Computed values

We ran r2SCAN on AgMn2SbTe4 in I-42m (remark: not the ground state) and found that its largest spin moment on one atom is 4.532 μB.

We ran PBE0 on the lutetium scandium thallium selenide LuScTl2Se4 in P2/m and found that its calculated band gap is 1.82 eV.

When Ti2AsPSe8 in C2/m (-3.6% biaxial strain in the (001) plane) is calculated with mBEEF, the density of states within about 0.4 eV of the Fermi level is 0.308 states/eV per atom.

When the ruthenium germanide Ru3Ge in Fm-3m (in the unit cell of Fe3Ge) is calculated with LDA (VWN), the density of states within about 0.2 eV of the Fermi level is 1.348 states/eV per atom, the mean Fermi velocity is 2.452 10⁵ m/s and the largest spin moment on one atom is 0.000 μB.

When the silver zinc gallium selenide AgZnGaSe3 in Cm (+1% uniaxial deformation along [010]) is calculated with PBEsol, the energy relative to the unstrained cell is 0.423 meV/atom, the uniaxial stress, positive in tension is 0.571 GPa and the density of states within about 0.2 eV of the Fermi level is 0.036 states/eV per atom.

When BeSe2Te3Zn4 in R3m is calculated with SCAN (remark: doubtful: it includes the strain energy of another functional's geometry), the formation energy is -0.56 eV per atom.

When YNb2Al4 in I4/mmm is calculated with PBEsol, the volume is 18.2 Å³ per atom.

When the hafnium zirconium tungsten nitride Hf2ZrW3N6 in P-62m is calculated with HSE06, the calculated band gap is 0.00 eV.

When 2H-CuO2Y ((10-10)-plane biaxial strain: -1.2%) is calculated with evGW0@r²SCAN, the calculated smallest direct gap is 3.869 eV.

When As3Ga5In3P5 in Pmm2 is calculated with PBEsol (remark: doubtful), the refractive index at 193 nm is 1.058.

We ran B3LYP on Mg5PbSe4Te2 in P3m1 and found that its calculated band gap is 2.38 eV.

When Bi2ClS4Tl in C2/m (at p = 1.5 GPa) is calculated with SCAN, the calculated band gap is 1.21 eV.

We ran RS-DDH on C4H9NO4Se in Pc and found that its calculated smallest direct gap is 7.252 eV.

When the cesium scandium sulfide CsScS2 in R-3m is calculated with PBEsol, the electron effective mass is 0.49 electron masses.

We ran PBEsol on Co4Ni3Cu in P2/m and found that its density is 9.411 g/cm³, its mean distance to the nearest neighbour is 2.431 Å, its lattice constant a is 4.290 Å, its lattice constant b is 2.439 Å, its lattice constant c is 8.137 Å and its β of the conventional cell is 99.87 °.

We ran r2SCAN on Ir4CoAl5 in P4/mmm (+1.2% biaxial strain in the (001) plane) and found that its strain normal to the (001) plane is -0.879 %.